DFT results

Formula & System & Method & Remark & Result \\
\hline
amorphous Al2O3 between TaN(001) electrodes & Al atom (bonded to 6 O at 1.85 to 2.18 Å; 3.8 Å into the amorphous Al2O3 from the electrode's outer plane) in a stack & r²SCAN ΔSCF & atoms' shifts narrowly missed their lab check; one small model of the interface; the stack has a lower, rebuilt form; the oxide's binding energies are probably too high & Fermi-level-referenced Al 2p binding energy (calibrated with one measured line) 75.94 eV \\
HfO2/SiO2 on Si0.75Ge0.25(001) strained to Si & added Al atom (bonded to 1 O at 1.70 Å, 1 Si at 2.37 Å and 1 Ge at 2.39 Å; 0.7 Å into the Si0.75Ge0.25 from the Si0.75Ge0.25/SiO2 interface at the channel's upper face) at a Si dangling bond (backed by one Ge, one O and one Si) with Al in place of the Si (charge 0; 0.7 Å into the Si0.75Ge0.25 from the Si0.75Ge0.25/SiO2 interface at the channel's upper face) in a stack & HSE06 ΔSCF & atoms' shifts narrowly missed their lab check; one small model of the interface; the alloy is an ordered stand-in & Al 2p line position on the binding-energy scale (Si₀.₇₅Ge₀.₂₅ VBM at zero, calibrated to one measured line) 73.48 eV \\
Mo(110)/a-Al₂O₃/Mo(110) & Al atom (bonded to 5 O at 1.79 to 2.04 Å; 4.8 Å into the amorphous Al2O3 from the electrode's outer plane) in a stack & r²SCAN ΔSCF & atoms' shifts narrowly missed their lab check; one small model of the interface; the stack has a lower, rebuilt form; the oxide's binding energies are probably too high & Fermi-level-referenced Al 2p binding energy (calibrated with one measured line) 75.24 eV \\
W(110)/a-Al₂O₃/W(110) MIM structure with 6.2 added oxygen atoms per nm² & Al atom (bonded to 4 O at 1.75 to 1.91 Å and 1 F at 1.81 Å; bonded to the added F; 3.0 Å into the amorphous Al2O3 from the electrode's outer plane) at F on O's site (1.8 Å into the amorphous Al2O3 from the electrode's outer plane) in a stack & r²SCAN ΔSCF & atoms' shifts narrowly missed their lab check; one small model of the interface; the stack has a lower, rebuilt form; includes a wider rearrangement of the stack; atoms move off their sites; the oxide's binding energies are probably too high & Fermi-level-referenced Al 2p binding energy (calibrated with one measured line) 75.01 eV \\
TiN(001)/HfO₂(010)/TiN(001) heterostructure with HfO₂ in the monoclinic phase & added Al atom (bonded to 1 O at 1.84 Å and 4 N at 2.03 to 2.12 Å; 0.4 Å outside the electrode's outer plane) at Al on Ti's site (0.4 Å outside the electrode's outer plane) in a stack & r²SCAN ΔSCF & atoms' shifts narrowly missed their lab check; one small model of the interface; the stack has a lower, rebuilt form; the oxide's binding energies are probably too high & Fermi-level-referenced Al 2p binding energy (calibrated with one measured line) 74.74 eV \\